Simulation summary

Compound, Space group, Case, Functional, Remark, Result
Ba3GeSn2O9, P-3m1, -, HSE03, -, computed Eg 1.85 eV
MgAg2TiS4, No. 121, -, DFT (PBEsol), -, me* 1.17 m₀
Zr2TiGa, No. 123, -, r2SCAN meta-GGA, -, formation enthalpy -0.33 eV per atom
Al2PbBr6, No. 146, -, r2SCAN+D3(BJ), -, me* 1.67 m₀
Al3GaO4, No. 1, uniaxial strain ε = -2.4% along [001], DFT (PBEsol), -, static dielectric constant ε0 7.3
In3AlSb2As2, No. 5, -, r2SCAN+SOC, -, formation enthalpy -0.34 eV per atom
Ga3AlPAs3, No. 25, -, HSE06 hybrid DFT, -, computed Eg 1.88 eV
MoPt3, No. 47, -, DFT (PBEsol), without LO-TO splitting, highest-frequency Γ mode without LO–TO splitting 199 1/cm
gamma′-TiCo3, -, biaxially strained by +1.2% in the (110) plane, r2SCAN meta-GGA, doubtful, "near-Fermi-level density of states (DOS, window half-width ≈ 0.2 eV) 0.821 states/eV per atom; average Fermi velocity 2.788 10⁵ m/s; electron spin polarization in an energy window around EF -92.79 %; maximum local spin moment 1.329 Bohr magnetons; strain energy 3.896 meV per atom; direction-averaged in-plane stress σip (positive for tension) 4.386 GPa"
Bi2SSeTe, No. 11, -, DFT-LDA, doubtful: the gap is so narrow that the bands may be inverted, harmonic average of the effective mass of holes over crystal directions 0.205 m₀
In3GaAlP5, No. 8, -, r2SCAN-L, -, computed Eg 1.39 eV
GeSi5C2, No. 160, -, HSE12s, -, "near-Fermi-level density of states (DOS, window half-width ≈ 0.2 eV) 0.106 states/eV per atom"